[DFT (r2SCAN)] CaZr2F10 (C2/c): field gradient Vzz (Ca) = -2.57 ×10²¹ V/m², field gradient's asymmetry (Ca) = 0.65, quadrupole coupling size (Ca) = 2.53 MHz, highest NQR line (Ca) = 0.519 MHz, field gradient Vzz (Zr) = 4.54 ×10²¹ V/m², field gradient's asymmetry (Zr) = 0.84
[DFT (r2SCAN)] YZr₃Fe₈ (R3m, #160): field gradient Vzz (Y) = 0.07 ×10²¹ V/m², field gradient's asymmetry (Y) = 0.00